Formula; Case; Method; Remark; Result
α-AlF3(01-12) plus one AlF3 unit; ligand transfer F* + Hacac → acac* + HF, which hands acac to the added Al atom (originally bonded to 5 F), 1.92 nm² cell; r2SCAN+rVV10; not checked against measurements; "binding energy of the reactant on the surface before reaction (negative if bound) -2.33 eV; reaction energy ΔE = E(separated products) − E(separated reactants) -0.65 eV; energy of reaction from the isolated reactants to the adsorbed products, without desorption -1.54 eV; desorption energy (E_des) of the gas-phase product 0.89 eV; ΔE_r between separated reactants and separated products, surface in its lowest-lying structure found -0.80 eV"
formation of cyclo[CCHCHCHCH]* and H* from a chemisorbed Cp ligand on Mo(321); -; rev-vdW-DF2; this method missed its lab check; intrinsic activation energy of the surface step, from the adsorbed reactant 0.66 eV